{"compound": "SrPdAuGe₂", "space_group": "F222, no. 22", "method": "PET-MAD-S 1.6 (machine-learned potential)", "energy of mixing from SrPd2Ge2 and SrAu2Ge2 in the I4/mmm structure [meV/atom]": 1.378}